r²SCAN+rVV10 gives rhombohedral AuCs₃Te₂ (R3̄c) a nearest-neighbour bond length d(Au–Te) of 2.60 Å and a nearest-neighbour bond length d(Cs–Te) of 3.78 Å. r²SCAN gives rhombohedral C₄Hf₈N₃O (R3̄m) a nearest-neighbour bond length d(Hf–C) of 2.23 Å, a nearest-neighbour bond length d(Hf–N) of 2.31 Å and a nearest-neighbour bond length d(Hf–O) of 2.36 Å. r²SCAN+rVV10 gives HgZnS2 (Pnma) a nearest-neighbour bond length d(Zn–S) of 2.33 Å and a nearest-neighbour bond length d(Hg–S) of 2.43 Å. r²SCAN gives SrZn3Sn3 (R-3m) a Zn–Zn nearest-neighbor distance of 2.59 Å, a nearest-neighbour bond length d(Zn–Sn) of 2.83 Å and a nearest-neighbour bond length d(Sr–Zn) of 3.35 Å. r²SCAN gives tetragonal PtRhZr₄ (I422) a nearest-neighbour bond length d(Rh–Pt) of 2.78 Å and a nearest-neighbour bond length d(Zr–Rh) of 2.83 Å. r²SCAN+rVV10 predicts that RbGdTe2 (R-3m) has a nearest-neighbour bond length d(Gd–Te) of 3.13 Å and a nearest-neighbour bond length d(Rb–Te) of 3.62 Å. r²SCAN gives tetragonal InTi (P4/mmm) an In–In nearest-neighbor distance of 2.98 Å and a Ti–Ti nearest-neighbor distance of 2.98 Å. r²SCAN predicts that tetragonal AuPuRh₂ (P4/mmm) has a nearest-neighbour bond length d(Pu–Rh) of 2.87 Å and a nearest-neighbour bond length d(Rh–Au) of 2.87 Å. r²SCAN predicts that hexagonal CaCuIn (P6̄2m) has a nearest-neighbour bond length d(Cu–In) of 2.77 Å and a nearest-neighbour bond length d(Ca–Cu) of 3.04 Å. r²SCAN gives Rb2AuGaH6 (Cm) a nearest-neighbour bond length d(Ga–H) of 1.58 Å, a nearest-neighbour bond length d(Au–H) of 1.64 Å and a nearest-neighbour bond length d(Rb–H) of 2.83 Å. r²SCAN+rVV10 gives Rb2PbCdCl6 (Fm-3m) a nearest-neighbour bond length d(Cd–Cl) of 2.59 Å, a nearest-neighbour bond length d(Pb–Cl) of 2.80 Å and a nearest-neighbour bond length d(Rb–Cl) of 3.81 Å. r²SCAN+U+rVV10 predicts that monoclinic Cl₈CrNp₂ (C2/m) has a nearest-neighbour bond length d(Cr–Cl) of 2.39 Å and a nearest-neighbour bond length d(Np–Cl) of 2.72 Å. r²SCAN gives orthorhombic B₆Ho₂Ni₃ (Cmmm) a B–B nearest-neighbor distance of 1.73 Å, a nearest-neighbour bond length d(Ni–B) of 2.12 Å and a nearest-neighbour bond length d(Ho–B) of 2.71 Å. r²SCAN gives orthorhombic B₄Fe₂Ti (Immm) a B–B nearest-neighbor distance of 1.75 Å, a nearest-neighbour bond length d(Fe–B) of 2.16 Å and a nearest-neighbour bond length d(Ti–B) of 2.32 Å. r²SCAN predicts that Co3Ni2Pt3 (Immm) has a nearest-neighbour bond length d(Co–Ni) of 2.54 Å, a nearest-neighbour bond length d(Ni–Pt) of 2.56 Å and a nearest-neighbour bond length d(Co–Pt) of 2.62 Å. r²SCAN gives tetragonal AlMn₂Ni (I4̄m2) a nearest-neighbour bond length d(Mn–Al) of 2.57 Å, a Mn–Mn nearest-neighbor distance of 2.57 Å and a nearest-neighbour bond length d(Mn–Ni) of 2.57 Å. r²SCAN gives orthorhombic AuTa₄ (Fmmm) a Ta–Ta nearest-neighbor distance of 2.83 Å and a nearest-neighbour bond length d(Ta–Au) of 2.85 Å. r²SCAN gives ScZr4Pd5 (P4/mmm) a nearest-neighbour bond length d(Sc–Pd) of 2.83 Å and a nearest-neighbour bond length d(Zr–Pd) of 2.88 Å. r²SCAN+rVV10 gives monoclinic FeFrS₂ (C2/c) a nearest-neighbour bond length d(Fe–S) of 2.23 Å and a nearest-neighbour bond length d(Fr–S) of 3.61 Å. r²SCAN gives cubic MgRh₇ (Fm3̄m) a nearest-neighbour bond length d(Mg–Rh) of 2.70 Å and a Rh–Rh nearest-neighbor distance of 2.70 Å. r²SCAN predicts that monoclinic Ag₅BiS₆ (C2/m) has a nearest-neighbour bond length d(Ag–S) of 2.49 Å and a nearest-neighbour bond length d(Bi–S) of 2.77 Å. r²SCAN+U predicts that monoclinic F₄MnSn (C2/c) has a nearest-neighbour bond length d(Mn–F) of 2.06 Å and a nearest-neighbour bond length d(Sn–F) of 2.46 Å. r²SCAN gives rhombohedral IrLa₂MgO₆ (R3̄) a nearest-neighbour bond length d(Ir–O) of 2.01 Å, a nearest-neighbour bond length d(Mg–O) of 2.04 Å and a nearest-neighbour bond length d(La–O) of 2.40 Å. r²SCAN predicts that tetragonal La₂MgSc (P4mm) has a nearest-neighbour bond length d(Sc–Mg) of 3.13 Å, a nearest-neighbour bond length d(La–Mg) of 3.49 Å and a nearest-neighbour bond length d(La–Sc) of 3.51 Å. r²SCAN gives Th3P4-type Gd₃S₄ a nearest-neighbour bond length d(Gd–S) of 2.81 Å. r²SCAN+rVV10 gives C16H11NO3 (P-1) a nearest-neighbour bond length d(H–N) of 1.03 Å, a nearest-neighbour bond length d(C–H) of 1.08 Å, a nearest-neighbour bond length d(C–O) of 1.22 Å and a C–C nearest-neighbor distance of 1.38 Å. r²SCAN gives trigonal O₆PdSbSr (P312) a nearest-neighbour bond length d(Pd–O) of 1.98 Å, a nearest-neighbour bond length d(Sb–O) of 1.99 Å and a nearest-neighbour bond length d(Sr–O) of 2.52 Å. r²SCAN predicts that orthorhombic PtSiY₂ (Amm2) has a nearest-neighbour bond length d(Pt–Si) of 2.65 Å, a nearest-neighbour bond length d(Y–Pt) of 2.96 Å and a nearest-neighbour bond length d(Y–Si) of 2.97 Å. r²SCAN predicts that cubic Yb (Im3̄m) has an Yb–Yb nearest-neighbor distance of 3.53 Å. r²SCAN gives rhombohedral B₂LaO₆Sc (R3̄) a nearest-neighbour bond length d(B–O) of 1.38 Å, a nearest-neighbour bond length d(Sc–O) of 2.11 Å and a nearest-neighbour bond length d(La–O) of 2.47 Å. r²SCAN+rVV10 gives orthorhombic C₃H₁₀Mn₂N₂Se₂ (Cmc2₁) a nearest-neighbour bond length d(N–H) of 1.02 Å, a nearest-neighbour bond length d(H–C) of 1.09 Å, a nearest-neighbour bond length d(N–Mn) of 2.17 Å and a nearest-neighbour bond length d(Mn–Se) of 2.48 Å. r²SCAN gives monoclinic Fe₂Sb₂Sn (C2/c) a Fe–Fe nearest-neighbor distance of 2.45 Å, a nearest-neighbour bond length d(Fe–Sb) of 2.59 Å and a nearest-neighbour bond length d(Fe–Sn) of 2.67 Å.